{"formula": "reaction (Cp)* → CHCHCHCHCH* on Rh(111) precovered with 4.0 CO per nm²", "case": "slab cell with a surface area of 1.01 nm²", "xc": "r2SCAN+rVV10//rev-vdW-DF2", "remark": "the same calculation in rev-vdW-DF2 missed its lab check on clean surfaces' barriers; the slab's lower magnetic state isn't used", "activation barrier from the adsorbed reactant [eV]": 1.18, "reverse activation barrier from the adsorbed product [eV]": 0.72, "energy of the transition state less that on the clean surface, both relative to the gas [eV]": -0.29}